According to ωB97X-D3(BJ), the transition state of the gas-phase abstraction WH2Cp2 + NH2 → WHCp2 + NH3 (doublet path) has a breaking tungsten–hydrogen bond distance of 1.73 Å, a Mayer bond order of the scissile tungsten–hydrogen bond of 0.77, a N-H distance (forming bond) of 1.82 Å and a N–H Mayer bond order (forming bond) of 0.15. At the ωB97X-D3(BJ) level, the reactant complex of the gas-phase insertion WH2Cp2 + SiH2 → WH(SiH3)Cp2 (spin singlet) shows a d(W–H) for the bond broken by the reaction of 1.74 Å, a MBO(W–H) for the bond broken during the reaction of 0.61, a separation of the tungsten and silicon atoms between which the reaction forms a bond of 2.97 Å, a W-Si MBO (bond formed on reaction) of 0.52, a separation of the silicon and hydrogen atoms between which the reaction forms a bond of 1.80 Å and a Si-H MBO (bond formed on reaction) of 0.31. At the ωB97X-D3(BJ) level, gaseous WH2Cl⁻ (quintet, anion of: chlorodihydridotungsten) shows a distance from the tungsten centre to a ligand hydrogen atom of 1.769 Å, a W–Cl distance of 2.418 Å, a Cl-W-H bond angle of 136 degrees and a H-W-H bond angle of 88 degrees. According to ωB97X-D3(BJ), gaseous WH2F4 (name: tetrafluorodihydridotungsten) has a distance from the tungsten centre to a ligand hydrogen atom of 1.670 Å, a distance from the tungsten centre to a ligand fluorine atom of 1.855 Å, a min ∠F-W-F of 83 degrees, a maximum F–W–F valence angle of 151 degrees, a θ_min(F–W–H) of 82 degrees and a widest angle at tungsten between W–F and W–H bonds of 125 degrees. According to ωB97X-D3(BJ), the gas-phase reaction WF6 + SiH(NH2)3 → WHF5 + SiF(NH2)3 (second reactant: a molecular model of a hydride on nitride; surface modeled: silicon nitride) has a new W–H bond length in the first product of 1.71 Å, a Mayer bond order of the new W-H bond in the first product of 0.95, a charge on W in the first product from Hirshfeld population analysis of 0.91 e, a new Si–F bond length in the second product of 1.61 Å, a Si-F Mayer BO (bond formed, product 2) of 1.09 and a q(Si) (Hirshfeld, second product) of 0.50 e. At the ωB97X-D3(BJ) level, the gas-phase ligand exchange WF6 + SiH(CH3)3 → WHF5 + SiF(CH3)3 shows a new W–H bond length in the first product of 1.71 Å, a Mayer bond order of the new W-H bond in the first product of 0.95, a charge on W in the first product from Hirshfeld population analysis of 0.91 e, a new Si–F bond length in the second product of 1.62 Å, a Si-F Mayer BO (bond formed, product 2) of 1.07 and a q(Si) (Hirshfeld, second product) of 0.45 e. According to ωB97X-D3(BJ), the reactant complex of the gas-phase abstraction WH2Cp2 + Cl → WHCp2 + HCl (spin-1/2 state) has a d(W–H) for the bond broken by the reaction of 1.69 Å, a MBO(W–H) for the bond broken during the reaction of 0.88, a separation of the chlorine and hydrogen atoms between which the reaction forms a bond of 2.66 Å and a Cl-H MBO (bond formed on reaction) of 0.00. At the ωB97X-D3(BJ) level, gaseous WHF (name: fluorohydridotungsten) shows a W–H distance of 1.727 Å, a W–F distance of 1.881 Å and a F-W-H bond angle of 123 degrees. At the ωB97X-D3(BJ) level, the gas-phase abstraction WH2Cp2 + NH2 → WHCp2 + NH3 shows a W–H interatomic distance for the bond that reacts in the first reactant of 1.70 Å, a Mayer bond index for the W-H bond that reacts in the first reactant of 0.90 and a first reactant's Hirshfeld charge on tungsten of 0.17 e. According to ωB97X-D3(BJ), the transition state of the gas-phase ligand exchange WH2Cp2 + Al(CH3)2Cl → WHCp2Cl + AlH(CH3)2 (singlet path) has a breaking tungsten–hydrogen bond distance of 2.45 Å, a Mayer bond order of the scissile tungsten–hydrogen bond of 0.29, a breaking aluminum–chlorine bond distance of 2.25 Å, a Mayer bond order of the scissile aluminum–chlorine bond of 0.70, a W-Cl distance (forming bond) of 2.99 Å and a W–Cl Mayer bond order (forming bond) of 0.37. According to ωB97X-D3(BJ), the gas-phase abstraction WH2Cp2 + Cl → WHCp2 + HCl has a W–H interatomic distance for the bond that reacts in the first reactant of 1.70 Å, a Mayer bond index for the W-H bond that reacts in the first reactant of 0.90 and a first reactant's Hirshfeld charge on tungsten of 0.17 e. At the ωB97X-D3(BJ) level, gaseous WH2Cl3 (name: trichlorodihydridotungsten) (remark: a structure keeps a stray imaginary mode) shows a distance from the tungsten centre to a ligand hydrogen atom of 1.662 Å, a shortest W–Cl bond length (central atom to ligand) of 2.226 Å, a center-to-ligand d_max(W–Cl) of 2.259 Å, a min ∠Cl-W-Cl of 110 degrees, a maximum Cl–W–Cl valence angle of 115 degrees and a θ_min(Cl–W–H) of 80 degrees.